| crystal | space group | theory | result | experiment |
|---|---|---|---|---|
| C3H10Cl2N2O4 | P-1, no. 2 | HSE06+D3(BJ) | computed smallest direct gap 7.652 eV; hole mass (harmonic mean over directions) 3.630 m_e | - |
| Fe2B | I4/mcm | LDA | net magnetic moment 1.04 μB/atom | saturation moment per atom = 1.27 μB (extrapolated to 0 K) |